Task: estimate the PET-OMat-S (machine-learned potential) result for KCoO2 (P4/nmm) (-1% biaxial strain in the (001) plane) (remark: not the ground state).
Answer: strain energy 1.575 meV atom⁻¹ and mean in-plane normal stress in the tension-positive convention -1.737 GPa

Q: What does PET-OMat-S (machine-learned potential) give for Nb2CuCS2 (P3m1) (-1.5% biaxial strain in the (11-20) plane, other dimensions held)?
A: The strain energy is 8.028 meV atom⁻¹ and the mean in-plane normal stress in the tension-positive convention is -5.925 GPa.

Task: estimate the r²SCAN result for Bi2GeO5 (Cmc21) (+0.75% biaxial strain in the (100) plane).
Answer: strain energy 0.535 meV atom⁻¹ and mean in-plane normal stress in the tension-positive convention 0.756 GPa

Q: What does WC give for ScSbO4 (Cmmm) (-3% biaxial strain in the (010) plane)?
A: The strain energy is 41.55 meV atom⁻¹ and the mean in-plane normal stress in the tension-positive convention is -19.75 GPa.

Task: estimate the BLYP result for Ag2CdGeSe2Te2 (C2) (+1% uniaxial strain along [010]).
Answer: strain energy 0.206 meV atom⁻¹ and σ (uniaxial, tension positive) 0.216 GPa

Q: What does PET-OMAD-S (machine-learned potential) give for Pb4S2SeTe (P4mm) (+1.5% uniaxial strain along [100])?
A: The strain energy is 0.737 meV atom⁻¹ and the σ (uniaxial, tension positive) is 0.558 GPa.

Task: estimate the r²SCAN result for In2ZrF6 (C2/m) (+2% uniaxial strain along [100]).
Answer: strain energy 0.815 meV atom⁻¹ and σ (uniaxial, tension positive) 0.679 GPa

Q: What does revTPSS give for molybdenum (+1.6% biaxial strain in the (111) plane) (remark: doubtful)?
A: The strain energy is 11.74 meV atom⁻¹.

Q: What does PBEsol give for AcCuOTe (P4/nmm) (+2% biaxial strain in the (001) plane)?
A: The strain energy is 5.936 meV atom⁻¹ and the mean in-plane normal stress in the tension-positive convention is 2.238 GPa.

Q: What does r²SCAN give for Ba2BeN2 (I4/mmm) (-1.5% uniaxial strain along [100])?
A: The strain energy is 1.270 meV atom⁻¹ and the σ (uniaxial, tension positive) is -1.330 GPa.

Task: estimate the r²SCAN result for gallium mononitride (-1.2% uniaxial strain along [11-20]).
Answer: strain energy 1.586 meV atom⁻¹ and σ (uniaxial, tension positive) -3.683 GPa

Task: estimate the PBEsol result for tricalcium dinitride (P-3m1) (-1.2% biaxial strain in the (10-10) plane).
Answer: strain energy 0.700 meV atom⁻¹ and mean in-plane normal stress in the tension-positive convention -0.538 GPa

Q: What does MACE-MPA-0 (machine-learned potential) give for In2Al2SbAs3 (P-4m2) (-0.75% uniaxial strain along [001])?
A: The strain energy is 0.199 meV atom⁻¹ and the σ (uniaxial, tension positive) is -0.303 GPa.

Q: What does rVV10 give for W3Se2Te4 (P-6m2) (-1.6% uniaxial strain along [0001])?
A: The strain energy is 1.108 meV atom⁻¹ and the σ (uniaxial, tension positive) is -0.907 GPa.

Q: What does AM05 give for dilithium oxide (Fm-3m) (+2.4% biaxial strain in the (110) plane, other dimensions held)?
A: The strain energy is 5.325 meV atom⁻¹ and the mean in-plane normal stress in the tension-positive convention is 4.362 GPa.

Task: estimate the vdW-DF3-opt1 result for BC8 elemental silicon (+2.4% uniaxial strain along [111]).
Answer: strain energy 5.047 meV atom⁻¹ and σ (uniaxial, tension positive) 3.696 GPa

Task: estimate the PET-OMat-S (machine-learned potential) result for InAl3P2As2 (Amm2) (+1.2% uniaxial strain along [100]).
Answer: strain energy 1.033 meV atom⁻¹ and σ (uniaxial, tension positive) 1.170 GPa

Task: estimate the r²SCAN result for LiLa2AuO2Te2 (P-4m2) (-0.75% biaxial strain in the (001) plane).
Answer: strain energy 0.950 meV atom⁻¹ and mean in-plane normal stress in the tension-positive convention -0.939 GPa

Task: estimate the PET-MAD-S 1.6 (machine-learned potential) result for beryllium selenide (P4_2/mnm) (+2% uniaxial strain along [001], other dimensions held).
Answer: strain energy 3.533 meV atom⁻¹ and σ (uniaxial, tension positive) 3.042 GPa

Task: estimate the GAM result for In3Al2PSb4 (R3m) (+2% biaxial strain in the (0001) plane).
Answer: strain energy 6.620 meV atom⁻¹ and mean in-plane normal stress in the tension-positive convention 1.618 GPa

Q: What does PET-OMAD-S (machine-learned potential) give for KYS2 (R-3m) (+2% biaxial strain in the (11-20) plane, other dimensions held)?
A: The strain energy is 6.410 meV atom⁻¹ and the mean in-plane normal stress in the tension-positive convention is 1.968 GPa.

Task: estimate the PBEsol result for Ag2HgSnS2Se2 (Fmm2) (-2.4% biaxial strain in the (001) plane).
Answer: strain energy 4.132 meV atom⁻¹ and mean in-plane normal stress in the tension-positive convention -1.083 GPa

Task: estimate the rev-vdW-DF2 result for Mg2CdZnO4 (I-42m) (+2.4% biaxial strain in the (001) plane).
Answer: strain energy 3.305 meV atom⁻¹ and mean in-plane normal stress in the tension-positive convention 1.640 GPa

Task: estimate the SevenNet-l3i5 (machine-learned potential) result for full-Heusler MnCo2Sn (+3% uniaxial strain along [110]).
Answer: strain energy 2.932 meV atom⁻¹ and σ (uniaxial, tension positive) 2.586 GPa